DFT results

## 4H-silicon carbide, Ti substitutional on Si paired with antisite Si on the C sublattice, 4H polytype, charge -1, spin 1/2, on the quasi-cubic site of C and the quasi-cubic site of Si, about Cs symmetry, nucleus: Ti with 4 C at 1.98 to 2.36 Å and 3 Si at 2.35 to 2.64 Å, part of the defect and with the most spin
PBEsol on HSE06 geometries results
remark: not checked against measurements
CQ(⁴⁷Ti): -7.90 MHz

## tetragonal STO (I4/mcm, tetragonal), Co substitutional on Ti, charge -2, spin 3/2, about Ci symmetry, nucleus: Ti with 6 O at 1.82 to 2.05 Å, 3.85 Å from the atom with the most spin, mean of 2 alike
HSE06 results
remark: not checked against measurements; some of the distortion may be the host's own
CQ(⁴⁷Ti): -18.3 MHz
electric field gradient asymmetry parameter: 0.40

## beta-gallium(III) oxide, Ti substitutional on Ga paired with an Al substitutional on Ga, charge 0, spin 1/2, on the Ga site with 6 O at a mean 2.00 Å and the Ga site with 6 O at a mean 2.00 Å, about C1 symmetry, nucleus: Ti with 6 O at 1.96 to 2.15 Å, part of the defect and with the most spin
DD-PBE0 on HSE06 geometries results
remark: not checked against measurements
CQ(⁴⁷Ti): 36.0 MHz

## rutile titanium dioxide (P4_2/mnm, tetragonal), Mn substitutional on Ti, charge 0, spin 3/2, about D2h symmetry, nucleus: Ti with 6 O at 1.92 to 2.00 Å, 3.56 Å from the atom with the most spin, mean of 4 alike
PBEsol on HSE06 geometries results
remark: not checked against measurements
CQ(⁴⁷Ti): -18.3 MHz

## monoclinic zirconium dioxide (P2_1/c, monoclinic), Ti substitutional on Zr paired with a F substitutional on O, charge 0, spin 1/2, on the O site with 3 Zr at a mean 2.09 Å, about C1 symmetry, nucleus: Ti with 6 O at 2.03 to 2.27 Å and 1 F at 2.14 Å, part of the defect and with the most spin
PBEsol on HSE06 geometries results
remark: not checked against measurements
CQ(⁴⁷Ti): 42.9 MHz

## bixbyite In2O3 (Ia-3), C on O's site next to Ti on In's site, charge +2, spin 1/2, on the In site with 6 O at a mean 2.19 Å, about C1 symmetry, nucleus: Ti with 5 O at 1.97 to 2.07 Å and 1 C at 1.99 Å, part of the defect, 1.99 Å from the atom with the most spin
r2SCAN on HSE06 geometries results
remark: not checked against measurements
CQ(⁴⁷Ti): -35.9 MHz

## hafnium silicate (I4_1/amd, tetragonal), Ti substitutional on Hf paired with a La substitutional on Hf, charge +1, spin 1, about C1 symmetry, nucleus: Ti with 7 O at 1.91 to 2.10 Å, part of the defect, 3.03 Å from the atom with the most spin
DD-PBE0 on HSE06 geometries results
remark: not checked against measurements
CQ(⁴⁷Ti): -14.4 MHz

## monoclinic hafnia (P2_1/c, monoclinic), interstitial Li paired with a Ti substitutional on Hf, charge 0, spin 1/2, about C1 symmetry, nucleus: Ti with 7 O at 2.02 to 2.41 Å and 1 Li at 2.31 Å, part of the defect and with the most spin
HSE06 results
remark: not checked against measurements
CQ(⁴⁷Ti): -55.4 MHz
electric field gradient asymmetry parameter: 0.64